Q: What does CCSD(T)//PBE0-D3(BJ) give for the gas-phase reaction Zr(NMe2)4 + H2O → Zr(NMe2)3(OH) + HNMe2 (remark: not checked against measurements)?
A: The enthalpy of reaction at 298 K is -57.0 kJ/mol.

Q: What does CCSD(T)//PBE0-D3(BJ) give for the gas-phase reaction Ni(Me-amd)2 → Ni(Me-amd) + Me-amd (Me-amd: N,N'-dimethylacetamidinate) (remark: not checked against measurements; the program warned about an electronic state)?
A: The enthalpy of reaction at 298 K is 407.0 kJ/mol.

Task: estimate the r2SCAN-D4//ωB97X-D3(BJ) result for the gas-phase protolysis InF3 + HCl → InClF2 + HF.
Answer: ΔH_rxn at 298 K -56.7 kJ/mol

Q: What does r2SCAN-D4//PBE0-D3(BJ) give for the gas-phase reaction Si(nBu)Cl3 → SiHCl3 + C4H8 (C4H8: 1-butene) (remark: not checked against measurements)?
A: The enthalpy of reaction at 298 K is 142.5 kJ/mol.